Simulation summary

## ordered PbS₀.₅Se₀.₅ [Pmm2, no. 25], ε_[010] = -0.5%, uniaxial
PBE results
strain energy: 0.279 meV/atom
uniaxial stress (tension positive): -0.588 GPa

## Al₂GaInSe₆ [R3, no. 146], biaxially strained by -1.2% in the (0001) plane
PET-OMat-S (machine-learned potential) results
strain energy: 2.770 meV/atom
⟨σ∥⟩ (tension positive): -1.661 GPa

## C₃Si₅ [P4̄3m, no. 215], biaxially strained by -1.5% in the (001) plane
non-SCC DFTB (tight binding) results
strain energy: 3.652 meV/atom
⟨σ∥⟩ (tension positive): -2.589 GPa

## GeSeSnTe [R3m, no. 160], biaxially strained by +1.5% in the (0001) plane
MACE-MPA-0 (machine-learned potential) results
strain energy: 1.815 meV/atom
⟨σ∥⟩ (tension positive): 0.678 GPa

## Cd₅HgSe₃Te₃ [Cm, no. 8], ε_[100] = -0.5%, uniaxial
r2SCAN results
strain energy: 0.139 meV/atom
uniaxial stress (tension positive): -0.202 GPa

## GeSSeSn, two-dimensional crystal, biaxial in-plane strain ε = +1%
LDA results
strain energy: 1.524 meV/atom
mean normal membrane stress (tension positive): 0.649 N/m

## Ga₂N₇Sc₅ [R3̄m, no. 166], biaxially strained by +1.5% in the (0001) plane
PET-OMat-S+D3(BJ) (machine-learned potential) results
strain energy: 7.046 meV/atom
⟨σ∥⟩ (tension positive): 6.881 GPa

## O₃SnZn [R3c, no. 161], biaxially strained by +3% in the (0001) plane, cell otherwise fixed
PET-OMAD-S (machine-learned potential) results
strain energy: 26.28 meV/atom
⟨σ∥⟩ (tension positive): 11.65 GPa

## Hf₂NbO₈Zr [Pmm2, no. 25], biaxially strained by +2.4% in the (010) plane
SCAN results
strain energy: 10.40 meV/atom
⟨σ∥⟩ (tension positive): 6.195 GPa

## MgZnSe2 [P3m1], +0.8% biaxial strain in the (0001) plane
PBEsol results
strain energy: 0.687 meV/atom
⟨σ∥⟩ (tension positive): 0.749 GPa

## BaCo2As2 [I4/mmm], +4.5% biaxial strain in the (001) plane
MACE-MPA-0 (machine-learned potential) results
strain energy: 18.17 meV/atom
⟨σ∥⟩ (tension positive): 3.041 GPa

## C₄GeSi₄Sn [R3m, no. 160], biaxially strained by +1.6% in the (0001) plane
PBE results
remark: doubtful
strain energy: 6.717 meV/atom